Calculated properties

Within PBEsol, NiSi3P4 (I-42m) (+1% biaxial strain in the (001) plane) is found to have a strain normal to the (001) plane of -0.957 %. Within PBEsol, Ga2AlN3 (I-4m2) (-0.5% biaxial strain in the (001) plane) is found to have a strain normal to the (001) plane of 0.572 %. Within r2SCAN, SnSi5 (I-4m2) (-3% biaxial strain in the (001) plane) is found to have a strain normal to the (001) plane of 2.259 %. cubic Na3SbSe4 (I-43m) (+1% biaxial strain in the (001) plane) was studied in r2SCAN (remark: doubtful), where its strain normal to the (001) plane equals -1.024 %. yttrium nickel borocarbide (I4/mmm) (-1% biaxial strain in the (001) plane) was studied in PBEsol, where its strain normal to the (001) plane equals 1.039 %. Al2PAs (P-4m2) (+1.5% biaxial strain in the (001) plane) was studied in PBEsol, where its strain normal to the (001) plane equals -1.560 %. Within PBEsol, Ge2Si (I41/amd) (+1% biaxial strain in the (001) plane) is found to have a strain normal to the (001) plane of -0.794 %. Within PBEsol, Zn2SSe (P-4m2) (-1% biaxial strain in the (001) plane) is found to have a strain normal to the (001) plane of 1.199 %. rutile SnO2 (P42/mnm) (-2.4% biaxial strain in the (001) plane) was studied in PBEsol, where its strain normal to the (001) plane equals 1.883 %. β-tin (I41/amd) (+4.5% biaxial strain in the (001) plane) was studied in PBEsol, where its strain normal to the (001) plane equals -2.669 %. Within PBEsol, bismuth oxyselenide (I4/mmm) (+1.5% biaxial strain in the (001) plane) is found to have a strain normal to the (001) plane of -1.116 %. RuO2 (P42/mnm) (-1.5% biaxial strain in the (001) plane) was studied in PBEsol, where its strain normal to the (001) plane equals 1.121 %. Within PBEsol, AlBN2 (P-4m2) (+3% biaxial strain in the (001) plane) is found to have a strain normal to the (001) plane of -2.112 %. Within PBEsol, lithium calcium germanate (I-42m) (+3% biaxial strain in the (001) plane) is found to have a strain normal to the (001) plane of -3.669 %. Within r2SCAN, sodium hexafluorophosphate (Fm-3m) (+3% biaxial strain in the (001) plane) (remark: doubtful) is found to have a strain normal to the (001) plane of -0.435 %. AlB2N3 (I-4m2) (+1.6% biaxial strain in the (001) plane) was studied in PBEsol, where its strain normal to the (001) plane equals -0.932 %.